First-principles data

compound  space group  system  method  volume [Å³ per atom]
FePt3Ni2  P-1  C2/m order  SevenNet-l3i5 (machine-learned potential)  13.7